Computed values

Compound; Space group; System; Theory; Remark; Result
amorphous In-Zn oxide (In:Zn = 2:1); -; "O atom (neighbours In at 2.11 Å (which has 5 O), In at 2.15 Å (6 O), In at 2.26 Å (6 O); 2.81 Å from the defect) at an O vacancy with one H 2.5 Å away (charge -1; as H on metal; the missing O was bonded to 4 In; the metals nearest to the vacant site are In at 1.6 Å, In at 1.9 Å, In at 2.4 Å, In at 2.6 Å and Zn at 3.6 Å)"; r2SCAN; "not checked against measurements; a learned potential made the glass; it may ionize in a larger cell; metals trap two of the electrons, and in HSE06 such forms are almost never as stable as charge +1; without the cell's charged background, about 0.2 eV higher per unit of positive charge; with the core hole its sign may differ"; "O 1s BE shift (initial state only) vs. mean O BE of the defect-free film -0.55 eV; O 1s binding energy shift in the initial-state approximation, relative to the same atom without the defect -0.64 eV"
gaseous SnCl3(O2CH); -; name: trichloro(formato)tin; binary-encounter-Bethe (BEB) theory on G0W0 levels//ωB97X-D3(BJ); not checked against measurements; "σ_ion (total, electron impact, 12 eV) 0.00627 Å²; σ_ion (total, electron impact, 15 eV) 1.88 Å²; σ_ion (total, electron impact, 20 eV) 5.88 Å²; σ_ion (total, electron impact, 30 eV) 11.7 Å²; σ_ion (total, electron impact, 50 eV) 16.6 Å²; σ_ion (total, electron impact, 70 eV) 17.7 Å²"
SiClI* → SiCl* + I* on the Mo/Si-terminated (110) surface of tetragonal MoSi2; -; -; RPBE//rev-vdW-DF2; no saddle, as the path falls straight to the products; activation energy along the proposed path, from the adsorbed reactant 0.19 eV
Ga vacancy near the interface of Si3N4 on polar Al0.25Ga0.75N; -; Al0.25Ga0.75N (000-1) N-face against Si3N4, interface 2, 3.9 Å into Al0.25Ga0.75N, site bonded to 4 N; HSE06; "one site in one model; a nearby site is lower; a lower state of another sort isn't counted; the defect moves or rebonds away from this site; this method missed its lab check"; U_eff (q = -1) 0.20 eV
cubic SiC (3C, F-43m) with 3.12% of the silicon atoms replaced by zinc (1.5×10²¹ cm⁻³); -; without spin-orbit coupling, periodic arrangement of neutral dopant atoms, undoped bulk r2SCAN cell dimensions; LAK on r²SCAN geometries; "not checked against measurements; its carriers are neither clearly free nor bound"; "E_C(doped) − E_C(undoped) with the host cores aligned 0.146 eV; unfolded spectral weight of the conduction band minimum 97 %; CBM weight on Zn 2.3 %; difference in conduction band edge energy between spin channels (minority minus majority) 0.002 eV"
bare TiN(100); -; "C atom (in CH3O; bonded to 3 H and O) of the adsorbed product of the step MeOH → OMe* + H* (MeOH dissociates at a bond to H), coverage 0.86 per nm²"; RPBE ΔSCF on r²SCAN+rVV10 geometries; "not checked against measurements; the program warned about the relaxation's electronic state; the product may have lower forms; the hole is probably overscreened in this small cell"; core-level C 1s binding-energy shift (relative to C bonded to 3 H and O in gaseous MeOH, after adding the adsorbate-free surface's work function) -3.06 eV
Ni3Si; Pm-3m; Ar interstitial migration, resting state: Ar_Si + kicked-out Si; PBEsol on rescaled r²SCAN geometries; "not checked against measurements; the lowest interstitial has a host atom off its site, which may take a high barrier to reach; in the undisturbed crystal it would dissolve less, bind to vacancies more strongly and perhaps move faster; the small cell strains the interstitial, raising its energy; the small cell strains the saddle, raising its energy; reaching this path from the most stable site may cost more"; "3D migration energy barrier E_m without zero-point correction 0.42 eV; activation energy for three-dimensional migration including r2SCAN zero-point energy 0.41 eV"
O-adsorbed GaAs(110) (θ = 0.7 O/nm², initially adsorbate-free surface); -; removal of one surface atom as AsO(g), lateral cell area of 1.35 nm²; RPBE//r²SCAN+rVV10; "not checked against measurements; a rebuilt layer, which a real surface needn't reach; an upper bound"; energy cost of removal at the easiest site found, with any ligands abstracted from the surface 3.66 eV
fluorinated (10-10)-oriented wurtzite ZnO, fluorine areal density 11.9×10¹⁴ cm⁻²; -; ligand transfer F* + Ga(NMe2)3 → NMe2* + GaF(NMe2)2, which hands NMe2 to a top Zn atom (originally bonded to 4 F and 1 O), lateral cell area of 1.34 nm²; rev-vdW-DF2//r²SCAN+rVV10; "not checked against measurements; its electronic state is in doubt; the surface is metastable, as it has a lower form"; "E(most strongly bound state found) − E(separated reactants) -2.33 eV; ΔE_rxn from the most strongly bound state found to the separated products 1.55 eV"
Ta5N6; P63/mcm; Mn_i center; optB86b-vdW on r²SCAN geometries; "not checked against measurements; a structure wasn't relaxed in its final electronic state; the lone guest isn't fully relaxed"; heat of solution of Mn from bulk manganese 1.95 eV
diamond cubic Si; Fd-3m; Pt on Si's site next to interstitial F, net spin 1 μB at charge 0 and 0 μB at charge -1, in a metastable form at charge 0; DD-r²SCAN; such barriers missed their lab check, and real ones can be far lower; "non-radiative electron-capture barrier by Marcus theory, starting from charge state 0 0.52 eV; Marcus barrier for valence-band hole capture by the -1 charge state 0.29 eV"
cleavage of the Ge–Ge bond in the Ge cluster model Ge(GeH3)(OH)2-GeH3 by aqueous HF2⁻; -; 1 further explicit water, etchant at 1 mol/L, associative path; ωB97M-V/C-PCM//B3LYP-D4; "this method missed its lab check; with so few waters the separated reactants lie too high, so the etchant seems too reactive"; "ΔG(separated reactants → reactant complex) at 25 °C 13.2 kJ mol⁻¹; Gibbs free energy of the first transition state (Ge-F bond formation) relative to the separated reactants at 25 °C 56.0 kJ mol⁻¹; Gibbs free energy of the first intermediate (adduct) relative to the separated reactants at 25 °C 29.8 kJ mol⁻¹; ΔG_TS2 (Ge-Ge breaking, T = 25 °C, relative to the free reactants) 99.9 kJ mol⁻¹; G_rel of intermediate 2 after bond scission and attachment of a new group to the center (25 °C, reference: separated reactants) 100.7 kJ mol⁻¹; ΔG‡ of TS3 (step with 2 H transfers) with respect to the separated reactants at 25 °C 110.7 kJ mol⁻¹"
amorphous In-Ga-Zn oxide (In:Ga:Zn = 2:1:1); -; "Ga atom (neighbours O at 1.88, 1.89, 1.99 and 2.23 Å; H at 1.64 Å; nearest metal Zn at 2.93 Å; 1.64 Å from the defect) at an O vacancy with one H 3.7 Å away (charge -1; as H on metal; the missing O was bonded to 1 In, 1 Ga and 1 Zn; the metals nearest to the vacant site are In at 2.2 Å, In at 2.6 Å, Ga at 3.3 Å, Zn at 3.6 Å and Ga at 3.8 Å)"; LAK on r²SCAN geometries; "such values missed their lab check; a learned potential made the glass; it may ionize in a larger cell; metals trap two of the electrons, and in HSE06 such forms are almost never as stable as charge +1; includes a lasting rearrangement of the glass"; "C_Q (e²qQ/h) of ⁷¹Ga -25.7 MHz; η (EFG) 0.65"
CH2CH2I adsorbed on Mo(110) already carrying 5.3 I adatoms per square nanometre; -; simulation cell of 1.12 nm² in the surface plane; rev-vdW-DF2; the layer rearranges into a higher form than its reference, and a lower one may exist; "d_min(C–Mo), adsorbate C to surface Mo 2.29 angstrom; maximum C–H bond distance in the adsorbate 1.12 angstrom; d(C–C) in the adsorbate 1.49 angstrom; C–I bond length in the adsorbate 2.24 angstrom"
corundum (Al2O3); -; Cl_O-Zr_Al associate, most favourable atomic arrangement for each defect charge; DD-r²SCAN; "the pair may not be bound; not checked against measurements"; "relaxation volume ΔV_rel of the +2 charge state, Fermi energy at the valence band edge 20.9 Å^3; charge-state +2 relaxation volume, Fermi level pinned to the conduction band edge 37.0 Å^3; gradient of formation energy against tensile biaxial strain, (001) plane, charge +2, p-type limit (E_F at VBM) -482 meV/%; minimum ∂E_form/∂ε over orientations, uniaxial tension along [100] with lateral relaxation, charge state +2, Fermi level at E_v -211 meV/%; strain coefficient of the formation energy (tension positive) for uniaxial loading along [100] with free lateral relaxation, most positive over orientations, charge +2, Fermi level at E_V -145 meV/%"
excess bromine atom in a-Ti37Al27C36; -; averaged over cells; r2SCAN; "not checked against measurements; the chain of hops may not join up in DFT; a learned potential made the glass"; ZPVE correction to the permeation activation energy, Br2 gas reference 0.01 eV